Task: estimate the PET-MAD-S 1.6 (machine-learned potential) result for CaScZn<sub>4</sub> (Pmmm).
Answer: bulk modulus B<sub>0</sub> 60 GPa

Q: What does rVV10 give for ZrTa<sub>3</sub>SiGe<sub>3</sub>Te<sub>4</sub> (Cm)?
A: The bulk modulus B<sub>0</sub> is 52 GPa.

Q: What does MACE-MPA-0 (machine-learned potential) give for Zr2PdNi3Al2 (P3m1)?
A: The bulk modulus B<sub>0</sub> is 147 GPa.

Q: What does HSE06 give for Ni<sub>4</sub>LiSb (C2/m)?
A: The bulk modulus B<sub>0</sub> is 147 GPa.

Q: What does SevenNet-0 (machine-learned potential) give for Li<sub>2</sub>SiTeO<sub>6</sub> (R3)?
A: The bulk modulus B<sub>0</sub> is 79 GPa.

Q: What does GGA-PBEsol give for Hf<sub>2</sub>Pt<sub>2</sub>ZnHg (C2/m)?
A: The bulk modulus B<sub>0</sub> is 172 GPa.

Q: What does HSE06 give for La<sub>3</sub>YO (Pm-3m)?
A: The bulk modulus B<sub>0</sub> is 53 GPa.

Task: estimate the SevenNet-l3i5 (machine-learned potential) result for MgCdZnTeO<sub>6</sub> (R3).
Answer: bulk modulus B<sub>0</sub> 125 GPa

Q: What does PET-OMAD-S (machine-learned potential) give for Cd<sub>5</sub>MgS<sub>4</sub>Te<sub>2</sub> (Pmm2)?
A: The bulk modulus B<sub>0</sub> is 51 GPa.

Q: What does GGA-PBEsol give for Rb<sub>2</sub>MgCdF<sub>6</sub> (Fm-3m)?
A: The bulk modulus B<sub>0</sub> is 68 GPa.

Q: What does PET-OMAD-S (machine-learned potential) give for BaMgAl3 (I-4m2)?
A: The bulk modulus B<sub>0</sub> is 45 GPa.

Q: What does GGA-PBEsol give for YInN2 (I41/amd)?
A: The bulk modulus B<sub>0</sub> is 169 GPa.